Q: What does r²SCAN give for Sr2ZrSe4 in Cm?
A: The magnetic moment per atom is 0.00 μ_B/atom.

Q: What does r²SCAN give for LaYGa2O6 in Ibca?
A: The magnetic moment per atom is 0.00 μ_B/atom.

Q: What does r²SCAN give for Ti2MoFe6 in R-3m?
A: The magnetic moment per atom is 1.43 μ_B/atom.

Q: What does r²SCAN give for Ir2Si3 in P-4c2?
A: The magnetic moment per atom is 0.00 μ_B/atom.

Task: estimate the r²SCAN result for BaIn2ZrN4 in I-42m.
Answer: magnetic moment per atom 0.00 μ_B/atom

Task: estimate the r²SCAN result for VPd2 in Pnma.
Answer: magnetic moment per atom 0.00 μ_B/atom

Task: estimate the r²SCAN+rVV10 result for BiInTe3 in P2_1/m.
Answer: magnetic moment per atom 0.00 μ_B/atom

Q: What does r²SCAN+rVV10 give for Rb2(NH2)Cl in Pmc2_1?
A: The magnetic moment per atom is 0.00 μ_B/atom.

Q: What does r²SCAN give for NbO(PO4) in P4/n?
A: The magnetic moment per atom is 0.00 μ_B/atom.

Task: estimate the r²SCAN result for Y2Fe3Ir in P6_3/mmc.
Answer: magnetic moment per atom 1.14 μ_B/atom

Q: What does r²SCAN+U give for La2FeVO6 in P2_1/c (remark: the magnetic order is undecided)?
A: The magnetic moment per atom is 0.30 μ_B/atom.

Task: estimate the r²SCAN result for Ca2MnAlSi2 in P-3m1.
Answer: magnetic moment per atom 0.00 μ_B/atom

Q: What does r²SCAN give for FeNi7 in Fm-3m?
A: The magnetic moment per atom is 1.00 μ_B/atom.

Q: What does r²SCAN+rVV10 give for RhSbTeO6 in P2_1?
A: The magnetic moment per atom is 0.00 μ_B/atom.

Task: estimate the r²SCANh result for β-SrHfS3.
Answer: magnetic moment per atom 0.00 μ_B/atom

Task: estimate the r²SCAN+U result for Fe2F5 in P-1.
Answer: magnetic moment per atom 0.00 μ_B/atom